| Crystal | Symmetry | Functional | Remark | E_mix (ref. Co2Ag3Cu3 and Ru2Ag3Cu3, both R-3m) [meV atom⁻¹] |
|---|---|---|---|---|
| monoclinic CoRuAg3Cu3 intermetallic | P2/m | hybrid DFT (HSE06) | doubtful: it includes the strain energy of another functional's geometry | -28.79 |